DFT results

We ran r2SCAN on Ta4MoFe (P4/mmm, tetragonal) and found that its atomic volume is 16.4 A^3/atom.

When CsPd4As2 (Cmmm, orthorhombic) is calculated with r2SCAN, the calculated density is 7.61 g/cc, the energy relative to the most stable decomposition products is 13 meV atom⁻¹, the E_coh per atom is 3.70 eV per atom and the N(E_F) is 0.64 per eV per atom.